DFT results

Formula	Space group	System	Functional	Result
BiHg3Se4Br	P63mc	-	DD-r2SCANH with spin-orbit coupling	computed bandgap 1.7 eV
AgHf2O7V	P-3	no spin	r2SCAN+U	heat of formation -2.8 eV atom⁻¹
ZrNiSi	F-43m	-	r2SCAN	bulk modulus B 157 GPa
MoOBr2	P42/mcm	-	a test of r2SCAN+U+rVV10's magnetic order (no splitting calculated)	mean AM spin splitting at the HSE06 level 0.000 eV
U2FeIr3	P63/mmc	-	r2SCAN	net spin moment 0.2 μB per atom
Se7Sn3	P-1	-	r2SCAN+rVV10	heat of formation -0.4 eV atom⁻¹
Ag2O4Zn3	P-42m	-	r2SCAN	heat of formation -1.1 eV atom⁻¹
CO3Ti	P1	-	r2SCAN+U+rVV10	density 3.21 g cm⁻³; ΔE vs. competing phases 40 meV/atom; electronic density of states at the Fermi level N(EF) 0.03 per eV per atom
MnCoNi2Si2	P-3m1	-	r2SCAN	heat of formation -0.5 eV atom⁻¹
Al6P8SiZn	Imm2	-	LAK	volume per atom 20 Å³ per atom
O7RuTa2	Cm	-	r2SCAN+rVV10	net spin moment 0.0 μB per atom
V2O5 (vanadium(V) oxide)	P2_1/c	(11-2) slab	r2SCAN	specific surface energy 0.3 J/m2
Mg3O6Rh	Ia-3	-	r2SCAN	bulk modulus B 147 GPa
AuSnTcTeTh2	R3m	-	HSE06	computed bandgap 0.5 eV
rutile PdF2	P42/mnm	-	HSE06	computed bandgap 3.2 eV
MnNb8O7	P4/mmm	(001) surface, no spin	r2SCAN	specific surface energy 1.1 J/m2
CoMnNaRbSe3	C2/m	-	r2SCAN	maximum local moment m_max 4.09 μ_B; net magnetization 0.00 T; FM stabilisation energy against the most favourable competing order -186 meV per magnetic atom
NPTi2	Pbam	-	r2SCAN+rVV10	volume per atom 13 Å³ per atom
Os9W3Zr4	Pm-3m	-	r2SCAN	net spin moment 0.0 μB per atom
N3TaZr	Ibca	-	r2SCAN	computed bandgap 1.4 eV
TiNb3S6	Cmc21	-	PBEsol	maximum local moment m_max 0.39 μ_B; net magnetization 0.04 T; magnitude of the spin polarisation P at the Fermi energy 37 %; FM stabilisation energy against the most favourable competing order 6 meV per magnetic atom
Ga2Sn3Sr	Pnma	-	r2SCAN	heat of formation -0.3 eV atom⁻¹
MnO5RhSe	Pna2_1	-	r2SCAN+U+rVV10	volume per atom 11 Å³ per atom
AlAu3O4	P-1	-	r2SCAN	net spin moment 0.0 μB per atom